First-principles data

Formula & System & Theory & Remark & Result \\
\hline
amorphous Si3N4 with 4.3 NH2 and 4.3 NH per nm², carrying the product of Ru(dmbd)(CO)3 → Ru(dmbd)(CO)2* + CO & reaction Ru(dmbd)(CO)2* + H2 → RuH(CO)2(dmbd·H)*, 1.16 nm² cell & ωB97M-V//r2SCAN+rVV10 & not checked against measurements; a higher saddle may lie on the way; its edge-sharing tetrahedra may be unusually reactive; one patch of a glass that a learned potential made; the slab has a lower form & activation barrier (from the adsorbed state) 0.97 eV; transition-state energy (relative to the separated reactants) 0.87 eV \\
Si(100)-(2×1) passivated with one Br per dimer atom (two per dimer) & etch step (*Si)2(*SiBr)SiBr + HBr(g) → (*Si)2SiBr2 + *SiHBr (HBr breaking the Si-Si dimer bond), 1.18 nm² cell & r2SCAN+rVV10 & this method missed its lab check on barriers & activation barrier (from the adsorbed state) 1.98 eV; transition-state energy (relative to the separated reactants) 1.78 eV; reverse barrier 1.29 eV; overall barrier (largest rise from any state to a later one) 1.98 eV \\
amorphous SiO2 with 4.1 OH per nm² & reaction O-[C4H12NSi]* + Ru(acac)3 → O-Ru(acac)2* + [C4H12NSi]acac (Ru(acac)3 = tris(acetylacetonato)ruthenium) at a full inhibitor layer of bis(dimethylamino)dimethylsilane (bound by SiMe2(NMe2)2 + H* → SiC4H12N* + C2H7N; 2.1 per nm²), 1.45 nm² cell & rev-vdW-DF2//r2SCAN+rVV10 & not checked against measurements; a higher saddle may lie on the way; crowded by its periodic images; one patch of a glass that a learned potential made; the slab has a lower form & activation barrier (from the adsorbed state) 3.90 eV \\
H-covered Si(001)-2×1 & reaction SiHSiH3(g) + H* → SiH2(SiH3)* (insertion in a surface bond) at a surface Ge atom next to Ge, 2.36 nm² cell & r2SCAN+rVV10 & not checked against measurements; no saddle was found & activation barrier (from the start of the path) 0.00 eV \\